Calculated properties

crystal & system & method & remark & ΔE$_{B}$(Zn 1s, initial state) with respect to the pristine-film Zn average [eV] & initial-state ΔBE(Zn 1s) vs. the same atom without the defect [eV] \\
\hline
non-crystalline Ga-Zn oxide of metal composition Ga:Zn = 1:1 & Zn atom (bonded to 4 O; 3.06 Å from the defect) at interstitial H (charge +1; as a hydroxyl; nearest metals Ga at 2.4 Å, Zn at 2.4 Å, Ga at 3.0 Å, Zn at 3.1 Å and Zn at 3.5 Å) & DFT-r2SCAN & not checked against measurements; a learned potential made the glass; without the cell's charged background, about 0.2 eV higher per unit of positive charge; with the core hole its sign may differ & 0.04 & 0.00 \\